transition-state theory on optB88-vdW//r2SCAN+rVV10 predicts that bis(ethylbenzene)molybdenum adsorbed on a full inhibitor layer of acetic acid (bound by AcOH + OH* → C2H3O2* + H2O; 3.4 per nm²), less one molecule per cell, on amorphous SiO2 with 4.1 OH/nm² (1.45 nm² supercell) (remark: not checked against measurements; a structure isn't fully relaxed; one patch of a glass that a learned potential made; the slab has a lower form; with estimated vibrations) has a log10 of the molecular desorption rate constant in s⁻¹ at 150 °C of 8.4, a log10 of the molecular desorption rate constant in s⁻¹ at 250 °C of 10.4 and a log10 of the molecular desorption rate constant in s⁻¹ at 350 °C of 11.6.